We ran r2SCAN-L on vanadium monoboride(001) (Pnma) (8.5 Å thin film) (remark: doubtful: it includes the strain energy of another functional's geometry) and found that its surface energy is 3.96 J/m2.